First-principles data

SevenNet-l3i5 (machine-learned potential) run on RbCuF₃ in #140 finished: E_f = -2.12 eV per atom
DFT-r2SCAN run on RbKMnF₆ in #216, (110) face, d_slab = 11.8 Å finished: CBM depth below vacuum = 4.60 eV
DFT-r2SCAN run on Pt₄PdCu₄ in #139, neutral H interstitial (Hᵢ), supercell size: 27 atoms finished: displacement d_max of the most displaced host atom = 0.029 Å
PET-OMAD-S (machine-learned potential) run on LaAu₃As₂ in #2, (100) face, d_slab = 8.4 Å finished: surface energy per unit area = 0.61 J/m2
PET-OMat-S (machine-learned potential) run on Ca2HfIr3 in P63/mmc finished: elastic tensor component C44 = 30.58 GPa, VRH Poisson's ratio = 0.336, aggregate compressional wave velocity VP = 4.075 km/s, polycrystalline transverse sound velocity = 2.025 km/s, ΘD (elastic) = 251.1 K
DFT-r2SCAN run on SnAg2InBi in P3m1 finished: volume per atom = 25.5 Å³/atom
r2SCAN+SOC run on TiHf2C2N in P3m1, neutral C vacancy (next to 3 Hf and 3 Ti), 24-atom cell, from the pure elements finished: E_form = 1.86 eV
DFT-r2SCAN run on CaCuO₂ in #65 finished: lattice parameter a = 6.711 Å, cell length b = 9.234 Å, length of lattice vector c = 3.101 Å, density ρ = 4.688 g/cc, mean nearest-neighbour distance = 2.018 Å, shortest nearest-neighbor distance = 1.863 Å
DFT-r2SCAN run on SrPd₄Al₈ in #12, substitutional Au impurity at the Pd site (Au_Pd), substitution level 1/8 finished: ΔE_sub = 0.88 eV
SCAN+rVV10 run on Cd₆SSe₄Te in #5, (100) face, d_slab = 19.4 Å finished: CBM depth below vacuum = 4.59 eV
optB88-vdW run on A15 V₃As finished: D(E) averaged from about 0.4 eV below to about 0.4 eV above EF = 0.829 states/eV per atom
DFT-PBEsol run on tetragonal SrCuO₂, substitutional Ge impurity at the Cu site (Ge_Cu), substitution level 1/8 (remark: doubtful) finished: ΔE_sub = -1.58 eV
DFT-HSE06 run on Rb₂YScSe₄ in #10, substitutional Zr impurity at the Sc site (Zr_Sc), substitution level 1/4 finished: theoretical largest energy gap near the Fermi level = 1.651 eV, theoretical energy separation between the highest filled and lowest empty states = 0.580 eV, total spin magnetic moment of the cell = 1 Bohr magnetons, maximum atom-resolved spin moment = 0.548 Bohr magnetons
DFT-HSE06 run on GaB₄As₅ in #8, substitutional Al impurity at the Ga site (Al_Ga), substitution level 1/5 finished: theoretical largest energy gap near the Fermi level = 1.077 eV, theoretical energy separation between the highest filled and lowest empty states = 1.077 eV
PBEsol+DMFT run on YNi₂SiP in #107, (100) face, d_slab = 3.9 Å finished: largest long-lived d-shell local moment in the paramagnetic state = 0.038 Bohr magnetons, largest unscreened (instantaneous) d-shell local moment = 0.978 Bohr magnetons, mass enhancement m*/m = 1.127
PET-OMAD-S (machine-learned potential) run on Pt₆Ag₃AuCu₄ in #1 finished: volume per atom = 14.5 Å³/atom